Ta2V2C3 (C2/m), (101) surface by r2SCAN → work function 3.60 eV
Mn4Sb2O9 (#2) by r²SCAN+U → bulk modulus 148 GPa
In2SiO5 (#58) by r2SCAN → density 4.90 g/cm³, energy above competing phases 71 meV/atom, cohesive energy 5.19 eV/atom
Nb6I13F (#36) by HSE06 → computed band gap 0.91 eV
(11-20)-oriented Mg7TeI12 surface (#148) by r²SCAN+rVV10 → surface energy 0.22 J/m²
epsilon-Fe5Al8 by r2SCAN → density 4.81 g/cm³, energy above competing phases 46 meV/atom, cohesive energy 4.21 eV/atom, states at Fermi level 0.39 per eV per atom
Nb2Se (#129) by r²SCAN+rVV10 → net magnetic moment 0.00 μB per atom
lutetium oxyhydroxide (#87) by r2SCAN → shear modulus 22 GPa, Young's modulus 60 GPa